Computed values

hafnium niobium germanide (Hf₄NbGe₄) (space group Pnma), element: Ge by PBEsol, harmonic -> PBEsol rms displacement of Ge along one axis at 298 K 0.0676 Å
nickel germanide (Ni₅Ge₃) (space group C2/c), element: Ge by PBEsol, harmonic -> PBEsol rms displacement of Ge along one axis at 298 K 0.0826 Å